Simulation summary

VSn2Se6 (C2/m) by r2SCAN+D3(BJ) -> d_min(V–first shell) 2.544 Å, maximum distance from V to its first-shell neighbors 2.561 Å